{"compound": "ilmenite-type ZnGeO3", "space_group": "R-3", "method": "rigid-ion Morse (force field)", "average volume per atom [Å³ per atom]": 9.7}
{"compound": "Zn3Ga2O6", "space_group": "R3m", "system": "+4.5% shear strain between [11-20] and [1-100]", "method": "GGA-PBE", "calculated smallest direct gap [eV]": 0.830}
{"compound": "MgS", "space_group": "P3m1", "system": "+2% biaxial strain in the (0001) plane", "method": "r²SCAN", "wavenumber of the lowest-lying optical phonon at the Brillouin zone centre (negative if imaginary) [cm⁻¹]": 39.24, "orientationally averaged electronic relative permittivity ε_r,∞": 3.759, "mean long-wavelength refractive index": 1.939, "birefringence (n_e − n_o)": -0.001, "experimental value": "unstrained MgS (Fm-3m): refractive index 2.271 (at 589 nm, 298 K); unstrained MgS (rock-salt, Fm-3m): electronic permittivity 5.11"}
{"compound": "LaAl2Ge2", "space_group": "P-3m1", "method": "GGA-PBE", "D(E) averaged from about 0.2 eV below to about 0.2 eV above E_F [states/eV per atom]": 0.368}
{"compound": "Pb3Hf2SnO9", "space_group": "P4/mmm", "method": "r²SCAN", "remark": "doubtful", "CBM effective mass [m0]": 0.30}
{"compound": "TaN", "space_group": "P-62m", "method": "GGA-PBE", "E_form [eV per atom]": -1.18, "experimental value": "TaN (phase not stated): formation enthalpy -252.3 kJ/mol (298 K)"}
{"compound": "Hf3NbN4", "space_group": "R-3m", "system": "-3% biaxial strain in the (0001) plane", "method": "RPBE", "strain energy per atom [meV/atom]": 28.79, "⟨σ_∥⟩ (tension positive) [GPa]": -13.50}
{"compound": "TiAgAl", "space_group": "P3m1", "method": "MACE-MPA-0 (machine-learned potential)", "wavenumber of the lowest-lying optical phonon at the Brillouin zone centre (negative if imaginary) [cm⁻¹]": 74.06}
{"compound": "CdHgS2", "space_group": "P3m1", "system": "+1.5% biaxial strain in the (0001) plane", "method": "Stillinger-Weber (force field)", "average volume per atom [Å³ per atom]": 25.5}
{"compound": "Ta2SiN", "space_group": "P4/mmm", "method": "PET-OMat-S (machine-learned potential)", "polycrystalline shear modulus in the Voigt-Reuss-Hill approximation [GPa]": 76.25, "Hill Young's modulus E_H [GPa]": 206.5, "elastic constant C11 [GPa]": 336.5, "elastic constant C12 [GPa]": 272.2, "elastic constant C13 [GPa]": 114.2, "elastic constant C33 [GPa]": 449.9}
{"compound": "InGaZnO4", "space_group": "R3m", "method": "DFT-LDA", "E_form [eV per atom]": -1.89}
{"compound": "CdCl2", "system": "isolated sheet", "method": "PET-OMAD-S (machine-learned potential)", "in-plane ⟨Y_2D⟩ [N/m]": 26.79}
{"compound": "W3MoS8", "space_group": "P-6m2", "system": "-0.75% biaxial strain in the (0001) plane", "method": "PBE+D3(BJ)", "ε_zz (z normal to the (0001) plane) [%]": 0.252}
{"compound": "La2RuAlO6", "space_group": "P4/mmm", "method": "LAK", "remark": "doubtful", "magnetization M [μB per atom]": 0.10}
{"compound": "GaAl2N2P", "space_group": "P2_1", "method": "PET-OMat-S (machine-learned potential)", "bulk modulus B_0 [GPa]": 135}
{"compound": "CdSnBr6", "system": "sheet", "method": "PBE+D3(BJ)", "electron affinity χ [eV]": 5.01}